Simulation summary

At the r2SCAN level, tantalum niobium ruthenium nitride (TaNb2RuN4) (No. 25) shows an energy of formation of -0.84 eV/atom.
At the MACE-MPA-0 (machine-learned potential) level, β-molybdenum monoboride (No. 63) (+1.2% biaxial strain in the (100) plane) (remark: without LO-TO splitting) shows a top optical phonon of 645 cm-1.
According to MACE-MPA-0 (machine-learned potential), calcium ruthenium platinum silicide (CaRuPtSi2) (No. 119) has a bulk modulus of 123 GPa.
At the MACE-MPA-0 (machine-learned potential) level, Al3BN4 (No. 160) shows a volume of 9.5 Å³/atom.